First-principles data

gaseous MgCp2(OH2), name: aquabis(cyclopentadienyl)magnesium
functional: ωB97X-D3(BJ)
zero-point energy correction: 5.247 eV

gaseous MnEt(CO)4⁺, doublet, cation of: tetracarbonyl(ethyl)manganese
functional: ωB97X-D3(BJ)
zero-point energy correction: 2.696 eV

gaseous TaCl4(hfac)⁻, doublet, anion of: tetrachloro(hexafluoroacetylacetonato)tantalum
functional: ωB97X-D3(BJ)
zero-point energy correction: 1.938 eV

gaseous Y(OH)(OEt)2, name: diethoxo(hydroxo)yttrium
functional: ωB97X-D3(BJ)
zero-point energy correction: 4.141 eV

gaseous CoH(iPr-amd), name: (N,N'-diisopropylacetamidinato)hydridocobalt
functional: ωB97X-D3(BJ)
zero-point energy correction: 6.813 eV

gaseous Ru(acac)2(cod), name: bis(acetylacetonato)(1,5-cyclooctadiene)ruthenium
functional: ωB97X-D3(BJ)
zero-point energy correction: 11.305 eV

gaseous Mg(NHMe)(NEtMe)⁺, doublet, cation of: (ethylmethylamido)(methylamido)magnesium
functional: ωB97X-D3(BJ)
zero-point energy correction: 4.426 eV

gaseous GeCl2(CO)⁻, doublet, in loosely held pieces, anion of: carbonyldichlorogermanium
functional: ωB97X-D3(BJ)
zero-point energy correction: 0.204 eV
lowest normal-mode frequency (harmonic): 18 cm^-1
harmonic wavenumber of the highest-frequency mode: 2223 cm^-1

gaseous BMe3(PMe3)⁺, doublet, cation of: trimethyl(trimethylphosphine)boron
functional: ωB97X-D3(BJ)
zero-point energy correction: 6.224 eV